Simulation summary

r²SCAN run on K2Zn(SeO3)2 in R-3m, at 300 K finished: κL,a = 2.1 W m-1 K-1, b-direction phonon thermal conductivity kph = 2.1 W m-1 K-1, lattice part of the thermal conductivity along c = 1.1 W m-1 K-1
r²SCAN run on LiSrN in No. 131, at 300 K finished: lattice thermal conductivity = 12 W m-1 K-1, lattice thermal conductivity without isotope scattering = 12 W m-1 K-1, lattice thermal conductivity at a grain size of 100 nm = 8.6 W m-1 K-1, lattice thermal diffusivity αL = 6.3 mm²/s, isochoric heat capacity per unit volume = 1.91 MJ/(m³ K), specific-heat-weighted anharmonic phonon linewidth in percent of frequency = 1.8